Simulation summary

| Crystal | Space group | Case | Method | Remark | Result |
|---|---|---|---|---|---|
| Hf₃CuZn₈ intermetallic | Cm | neutral Zn monovacancy (V(Zn)) (site 4 of 4), 36-atom supercell | HSE06 hybrid DFT | - | DOS near EF (about ±0.4 eV) 0.475 states/eV per atom |
| HfZr₅C₂P₂ | Amm2 | - | HSE06 hybrid DFT | - | DOS near EF (about ±0.4 eV) 0.339 states/eV per atom |
| Sr₂AuZn₄Ge₃ (strontium gold zinc germanide) | C222 | Ca dopant on a Sr site (Ca(Sr)), sublattice concentration 1/6 | optB88-vdW | - | DOS near EF (about ±0.4 eV) 0.323 states/eV per atom |
| Ru₂Si (ruthenium silicide) | Pnma | Pb dopant on a Ru site (Pb(Ru)) (site 2 of 2), sublattice concentration 1/16 | DFT-LDA | - | DOS near EF (about ±0.4 eV) 0.758 states/eV per atom |
| CoNiGe₄ (cobalt nickel germanide) | Fmmm | neutral Ni monovacancy (V(Ni)), 24-atom supercell | HSE06 hybrid DFT | - | DOS near EF (about ±0.4 eV) 0.284 states/eV per atom |
| NbSi3C4 | Pm | - | HSE06 hybrid DFT | - | DOS near EF (about ±0.4 eV) 0.123 states/eV per atom |
| Y₄SnN₂S | P-6m2 | Te dopant on a S site (Te(S)), sublattice concentration 1/4 | SOGGA | - | DOS near EF (about ±0.4 eV) 0.335 states/eV per atom |
| TiZnGa | P-6m2 | neutral Ga-on-Zn antisite, 36-atom cell | HSE06 hybrid DFT | - | DOS near EF (about ±0.4 eV) 0.299 states/eV per atom |
| Mg₂La₃Ag intermetallic | P4/mmm | Zn dopant on an Ag site (Zn(Ag)), sublattice concentration 1/4 | DFT (PBEsol) | - | DOS near EF (about ±0.4 eV) 1.039 states/eV per atom |
| VNi₁₄Ga intermetallic | P4/mmm | neutral H at an interstitial site (Hᵢ), 32-atom supercell | r2SCAN meta-GGA | doubtful | DOS near EF (about ±0.4 eV) 0.942 states/eV per atom; spin polarization around the Fermi energy -61.59 %; net μ_spin per cell 12.01 Bohr magnetons; largest on-site spin moment 0.931 Bohr magnetons |
| Pb₂ZnHgTe₄ (lead zinc mercury telluride) | P2/m | - | DFT (PBEsol) | - | DOS near EF (about ±0.4 eV) 0.304 states/eV per atom |
| SrIrSi (strontium iridium silicide) | P4/nmm | - | BEEF-vdW | - | DOS near EF (about ±0.4 eV) 0.494 states/eV per atom |
| Ca2Cu2AsSb | P-6m2 | neutral H interstitial, 24-atom cell | DFT (PBEsol) | doubtful: the average over energy may be far from the value at the Fermi level itself, and can even change the other way | DOS near EF (about ±0.4 eV) 0.143 states/eV per atom |
| CaMgLa₂ intermetallic | P4/mmm | - | r2SCAN+SOC | - | DOS near EF (about ±0.4 eV) 1.134 states/eV per atom |
| CaAuZn2Ge | I4mm | neutral Au vacancy, 25-atom cell | r2SCAN meta-GGA | - | DOS near EF (about ±0.4 eV) 0.326 states/eV per atom |
| TiCo2Ga | Fm-3m | - | DFT (PBEsol) | - | DOS near EF (about ±0.4 eV) 0.577 states/eV per atom; spin polarization around the Fermi energy 39.40 %; largest on-site spin moment 0.577 Bohr magnetons |